With TASK, we obtain for a sheet of BaBi2O4 (C2/m) (2 layers) a calculated minimum direct band gap of 4.016 eV.